cryolite-type Na₃CuF₆ (No. 14) / r2SCAN+U (remark: the magnetic order is undecided) / magnetic moment per atom: 0.20 μB/atom
Sr₂NbO₄ (No. 139) / DFT-PBEsol (remark: the magnetic order is undecided) / magnetic moment per atom: 0.00 μB/atom
HfGeTe₃ (No. 62) / r2SCAN+rVV10 / magnetic moment per atom: 0.00 μB/atom
Ti₃C (No. 71) / DFT-r2SCAN / magnetic moment per atom: 0.00 μB/atom